Simulation summary

SrPtRh2O6 (No. 15) was studied in r2SCAN, where its r2SCAN-BTE orientationally averaged lattice thermal conductivity at 300 K in the isotopically pure limit equals 16.77 W/m-K and its 4-phonon to total scattering rate ratio for heat-carrying modes (phonon BTE, r2SCAN, 300 K) equals 7 %.